First-principles data

Crystal & Symmetry & Functional & Remark & E_mix (ref. LiOsO3 and LiNbO3, both R-3c) [meV atom⁻¹] \\
\hline
Li2NbOsO6 & R-3 & DFT (PBEsol) & doubtful: the cell and its end members may not have kept one structure & 36.77 \\